{"formula": "gas-phase TS connecting the reactants Si(CH3)3(OCH3) and cyclo[OSiH2OSiH2] with the product Si(CH3)3(OSiH2OSiH2OCH3)", "case": "singlet path; second reactant: a molecular model of a siloxane ring of two Si; surface modeled: silica", "xc": "ωB97X-D3(BJ)", "Si-O distance (shorter breaking bond) [Å]": 1.93, "Si-O Mayer bond order (shorter breaking bond)": 0.52, "Si-O distance (longer breaking bond) [Å]": 1.97, "Si-O Mayer bond order (longer breaking bond)": 0.54, "Si-O distance (shorter forming bond) [Å]": 1.77, "Si-O Mayer bond order (shorter forming bond)": 0.75}
{"formula": "intermediate in the aqueous cleavage of the Si-O bond of Si(OH)3-OGe(OH)3 (a cluster model of SiGe's oxide) by OH⁻", "case": "3 further explicit waters, etchant at 1 mol/L, associative path; at this point: adduct", "xc": "B3LYP-D4/C-PCM", "Si-O bond distance (bond to the leaving group) [Å]": 1.800}
{"formula": "first transition state in the aqueous cleavage of the Si-O bond of SiF3-OSi(OH)2F (a cluster model of SiO2) by acid hydrolysis with H3O⁺", "case": "3 further explicit waters, etchant at 1 mol/L, associative path; at this point: Si-O forms and H transfer", "xc": "B3LYP-D4/C-PCM", "Si-O bond distance (bond to the leaving group) [Å]": 1.603, "imaginary frequency magnitude [1/cm]": 156, "length of the partially formed Si-O bond [Å]": 2.194, "angle between the forming bond and the leaving-group bond [°]": 84}
{"formula": "gaseous Si(OMe)3(dmae)", "case": "dmae: 2-dimethylaminoethoxo", "xc": "PBE0-D3(BJ)", "distance from the central Si to the ligand O atom [Å]": 1.626, "distance from the central Si to the ligand N atom [Å]": 3.115, "IAO atomic charge at the Si center [e]": 1.81, "Q_Bader of the central Si [e]": 3.27}
{"formula": "transition state in the aqueous cleavage of the Si-O bond of Si(CH3)2(OH)-OSiH3 (a cluster model of a low-k organosilicate) by HF with H3O⁺", "case": "3 further explicit waters, etchant at 1 mol/L, its parts already together, direct path with no adduct; at this point: Si-F forms, Si-O breaks and 3 H transfers", "xc": "B3LYP-D4/C-PCM", "Si-O bond distance (bond to the leaving group) [Å]": 1.809, "imaginary frequency magnitude [1/cm]": 164, "length of the partially formed Si-F bond [Å]": 2.044, "angle between the forming bond and the leaving-group bond [°]": 174}
{"formula": "the first transition state in the aqueous cleavage of the Si-O bond of Si(NHSiH3)2(OH)-OSiH3 (a cluster model of silicon oxynitride) by HF2⁻", "case": "3 further explicit waters, etchant at 1 mol/L, associative path; at this point: Si-F forms", "xc": "B3LYP-D4/C-PCM", "Si-O bond distance (bond to the leaving group) [Å]": 1.673, "imaginary frequency magnitude [1/cm]": 100, "length of the partially formed Si-F bond [Å]": 2.285, "angle between the forming bond and the leaving-group bond [°]": 179}
{"formula": "second intermediate in the aqueous cleavage of the Si-O bond of Si(OH)2F-OSiH3 (a cluster model of SiO2) by water (helped by NH4⁺)", "case": "3 further explicit waters, etchant at 1 mol/L, associative path; at this point: adduct", "xc": "B3LYP-D4/C-PCM", "Si-O bond distance (bond to the leaving group) [Å]": 1.682}
{"formula": "first transition state in the aqueous cleavage of the Si-O bond of Si(CH3)3-OSi(OH)3 (a cluster model of a silylated oxide or low-k film) by HO2⁻ (keeping its O-O bond)", "case": "3 further explicit waters, etchant at 1 mol/L, associative path; at this point: Si-O forms", "xc": "B3LYP-D4/C-PCM", "Si-O bond distance (bond to the leaving group) [Å]": 1.766, "imaginary frequency magnitude [1/cm]": 66, "length of the partially formed Si-O bond [Å]": 2.311, "angle between the forming bond and the leaving-group bond [°]": 172}
{"formula": "second transition state for cleavage of the Si–O bond in the SiO2 cluster model Si(OSiH3)3-OSiH3 by OH⁻ in water", "case": "3 further explicit waters, etchant at 1 mol/L, associative path; at this point: Si-O breaks", "xc": "B3LYP-D4/C-PCM", "Si-O bond distance (bond to the leaving group) [Å]": 2.417, "imaginary frequency magnitude [1/cm]": 148}
{"formula": "second intermediate in the aqueous cleavage of the Si-O bond of SiF2-O in the ring SiF2O(SiH2O) (a cluster model of strained SiO2) by HF2⁻", "case": "3 further explicit waters, etchant at 1 mol/L, associative path; at this point: adduct", "xc": "B3LYP-D4/C-PCM", "Si-O bond distance (bond to the leaving group) [Å]": 1.968}
{"formula": "second activated complex formed as water breaks the Si–O bond of Si(OH)2F-OSiH3 (a cluster mimicking SiO2) in an aqueous medium", "case": "3 further explicit waters, in pure water, associative path; at this point: H transfer", "xc": "B3LYP-D4/C-PCM", "Si-O bond distance (bond to the leaving group) [Å]": 1.684, "imaginary frequency magnitude [1/cm]": 358}
{"formula": "first transition state in the aqueous cleavage of the Si-O bond of Si(OSiH3)F2-OSiH3 (a cluster model of SiO2) by acid hydrolysis with H3O⁺", "case": "3 further explicit waters, etchant at 1 mol/L, associative path; at this point: Si-O forms", "xc": "B3LYP-D4/C-PCM", "Si-O bond distance (bond to the leaving group) [Å]": 1.610, "imaginary frequency magnitude [1/cm]": 152, "length of the partially formed Si-O bond [Å]": 2.292, "angle between the forming bond and the leaving-group bond [°]": 83}
{"formula": "first transition state in the aqueous cleavage of the Si-O bond of Si(NH2)2(OH)-OSiH3 (a cluster model of silicon oxynitride) by HF", "case": "3 further explicit waters, etchant at 1 mol/L, associative path; at this point: Si-O forms", "xc": "B3LYP-D4/C-PCM", "Si-O bond distance (bond to the leaving group) [Å]": 1.626, "imaginary frequency magnitude [1/cm]": 120, "length of the partially formed Si-O bond [Å]": 2.410, "angle between the forming bond and the leaving-group bond [°]": 83}
{"formula": "second intermediate in the aqueous cleavage of the Si-O bond of SiF3-OSiH3 (a cluster model of SiO2) by water (helped by F⁻)", "case": "3 further explicit waters, etchant at 1 mol/L, associative path; at this point: adduct", "xc": "B3LYP-D4/C-PCM", "Si-O bond distance (bond to the leaving group) [Å]": 1.739}
{"formula": "first transition state encountered when liquid water cleaves the Si-O bond of Si(OH)3-OSiH3 (a cluster representing SiO2)", "case": "4 further explicit waters, in pure water, associative path; at this point: Si-O forms and 2 H transfers", "xc": "B3LYP-D4/C-PCM", "Si-O bond distance (bond to the leaving group) [Å]": 1.747, "imaginary frequency magnitude [1/cm]": 521, "length of the partially formed Si-O bond [Å]": 1.814, "angle between the forming bond and the leaving-group bond [°]": 177}
{"formula": "intermediate in the aqueous cleavage of the Si-O bond of SiH(OSiH3)2-OSiH3 (a cluster model of hydrogen silsesquioxane) by OH⁻", "case": "3 further explicit waters, etchant at 1 mol/L, associative path; at this point: adduct", "xc": "B3LYP-D4/C-PCM", "Si-O bond distance (bond to the leaving group) [Å]": 1.783}
{"formula": "first transition state in the aqueous cleavage of the Si-O bond of Si(OH)3-OSi(OH)3 (a cluster model of SiO2) by acid hydrolysis with H3O⁺", "case": "no further explicit waters, etchant at 1 mol/L, associative path; at this point: Si-O forms", "xc": "B3LYP-D4/C-PCM", "Si-O bond distance (bond to the leaving group) [Å]": 1.753, "imaginary frequency magnitude [1/cm]": 74, "length of the partially formed Si-O bond [Å]": 2.911, "angle between the forming bond and the leaving-group bond [°]": 160}
{"formula": "the first transition state in the aqueous cleavage of the Si-O bond of Si(OH)2F-OSiH3 (a cluster model of SiO2) by OH⁻ with N(CH3)4⁺", "case": "3 further explicit waters, etchant at 1 mol/L, its parts already together, associative path; at this point: Si-O forms and 2 H transfers", "xc": "B3LYP-D4/C-PCM", "Si-O bond distance (bond to the leaving group) [Å]": 1.653, "imaginary frequency magnitude [1/cm]": 172, "length of the partially formed Si-O bond [Å]": 2.115, "angle between the forming bond and the leaving-group bond [°]": 85}
{"formula": "first intermediate in the aqueous cleavage of the Si-O bond of SiF3-OPO(OH)2 (a cluster model of phosphosilicate glass) by HF with H3O⁺", "case": "3 further explicit waters, etchant at 1 mol/L, its parts already together, associative path; at this point: adduct", "xc": "B3LYP-D4/C-PCM", "Si-O bond distance (bond to the leaving group) [Å]": 1.671}
{"formula": "third intermediate in the aqueous cleavage of the Si-O bond of Si(OH)F2-OSiH3 (a cluster model of SiO2) by HO2⁻ (keeping its O-O bond)", "case": "3 further explicit waters, etchant at 1 mol/L, associative path; at this point: adduct", "xc": "B3LYP-D4/C-PCM", "Si-O bond distance (bond to the leaving group) [Å]": 1.994}
{"formula": "the gas-phase reaction Si(CH3)3(OCH3) + Si(O)(OSiH3)2 → Si(CH3)3(OSi(OCH3)(OSiH3)2)", "case": "second reactant: a molecular model of a silanone, which is an Si=O; surface modeled: silica", "xc": "ωB97X-D3(BJ)", "r(Si···O) in the product (cleaved bond) [Å]": 3.40, "BO_Mayer(Si–O) of the broken bond in the product": 0.00, "Si-O distance (shorter new bond in the product) [Å]": 1.63, "Si-O Mayer bond order (shorter new bond in the product)": 1.23, "Si-O distance (longer new bond in the product) [Å]": 1.67, "Si-O Mayer bond order (longer new bond in the product)": 1.01}
{"formula": "second transition state in the aqueous cleavage of the Si-O bond of SiF3-OSiH3 (a cluster model of SiO2) by OH⁻ with N(CH3)4⁺", "case": "3 further explicit waters, etchant at 1 mol/L, its parts already together, associative path; at this point: Si-O forms", "xc": "B3LYP-D4/C-PCM", "Si-O bond distance (bond to the leaving group) [Å]": 1.697, "imaginary frequency magnitude [1/cm]": 59, "length of the partially formed Si-O bond [Å]": 3.117, "angle between the forming bond and the leaving-group bond [°]": 83}
{"formula": "the second transition state in the aqueous cleavage of the Si-O bond of SiF3-OGe(OH)3 (a cluster model of SiGe's oxide) by water (helped by H3PO4)", "case": "3 further explicit waters, etchant at 1 mol/L, associative path; at this point: Si-O forms", "xc": "B3LYP-D4/C-PCM", "Si-O bond distance (bond to the leaving group) [Å]": 1.673, "imaginary frequency magnitude [1/cm]": 94, "length of the partially formed Si-O bond [Å]": 2.938, "angle between the forming bond and the leaving-group bond [°]": 77}
{"formula": "the third intermediate in the aqueous cleavage of the Si-O bond of Si(OH)F2-OSiH3 (a cluster model of SiO2) by HF2⁻", "case": "4 further explicit waters, etchant at 1 mol/L, associative path; at this point: adduct", "xc": "B3LYP-D4/C-PCM", "Si-O bond distance (bond to the leaving group) [Å]": 1.893}
{"formula": "Si(OSiH3)3-OH in water", "case": "dash indicates the target bond, before onset of attack", "xc": "B3LYP-D4/C-PCM", "Si-O bond distance (bond to the leaving group) [Å]": 1.630}
{"formula": "reactant complex of the gas-phase reaction Al(CH3CH(CH3)O)(CH3)2 + cyclo[OSiH2OSiH2] → Al(OSiH2OSiH2OCH(CH3)2)(CH3)2", "case": "singlet; second reactant: a molecular model of a siloxane ring of two Si; surface modeled: silica", "xc": "ωB97X-D3(BJ)", "r(Si–O) for the bond made in the reaction [Å]": 1.73, "MBO(Si–O) for the bond formed during the reaction": 0.79}
{"formula": "first transition state in the aqueous cleavage of the Si-O bond of Si(OH)3-OSn(OH)3 (a cluster model of a silicate of Sn) by F⁻", "case": "3 further explicit waters, etchant at 1 mol/L, associative path; at this point: Si-F forms", "xc": "B3LYP-D4/C-PCM", "Si-O bond distance (bond to the leaving group) [Å]": 1.627, "imaginary frequency magnitude [1/cm]": 84, "length of the partially formed Si-F bond [Å]": 2.003, "angle between the forming bond and the leaving-group bond [°]": 88}
{"formula": "first transition state in the aqueous cleavage of the Si-O bond of SiF3-OSi(CH3)3 (a cluster model of a silylated oxide or low-k film) by water", "case": "3 further explicit waters, in pure water, associative path; at this point: 2 Si-O bonds form", "xc": "B3LYP-D4/C-PCM", "Si-O bond distance (bond to the leaving group) [Å]": 1.653, "imaginary frequency magnitude [1/cm]": 86}
{"formula": "product complex of the gas-phase reaction Si(CH3)3(NHSi(CH3)3) + HOSiH2OSiH2OH → Si(CH3)3(OSiH2OSiH2OH) + Si(CH3)3(NH2)", "case": "singlet; path: proton relay through the neighboring OH; second reactant: a molecular model of a pair of neighbouring silanols; surface modeled: silica", "xc": "ωB97X-D3(BJ)", "r(Si–O) for the bond made in the reaction [Å]": 1.67, "MBO(Si–O) for the bond formed during the reaction": 1.01, "r(H–N) for the bond made in the reaction [Å]": 1.01, "MBO(H–N) for the bond formed during the reaction": 0.94, "r(H–O) for the bond made in the reaction [Å]": 0.99, "MBO(H–O) for the bond formed during the reaction": 0.85}
{"formula": "the fourth transition state in the aqueous cleavage of the Si-O bond of SiF3-OSi(OH)3 (a cluster model of SiO2) by water (helped by NH4⁺)", "case": "3 further explicit waters, etchant at 1 mol/L, associative path; at this point: Si-O breaks", "xc": "B3LYP-D4/C-PCM", "Si-O bond distance (bond to the leaving group) [Å]": 2.190, "imaginary frequency magnitude [1/cm]": 116}
{"formula": "second TS in the aqueous Si-O bond-breaking reaction between HF and the Si(OSiH3)3-OSiH3 cluster model of SiO2", "case": "3 further explicit waters, etchant at 1 mol/L, associative path; at this point: H transfer", "xc": "B3LYP-D4/C-PCM", "Si-O bond distance (bond to the leaving group) [Å]": 1.851, "imaginary frequency magnitude [1/cm]": 469}
{"formula": "fourth transition state in the aqueous cleavage of the Si-O bond of SiF3-OSi(CH3)3 (a cluster model of a silylated oxide or low-k film) by HF with H3O⁺", "case": "3 further explicit waters, etchant at 1 mol/L, its parts already together, associative path; at this point: Si-O breaks", "xc": "B3LYP-D4/C-PCM", "Si-O bond distance (bond to the leaving group) [Å]": 3.024, "imaginary frequency magnitude [1/cm]": 52}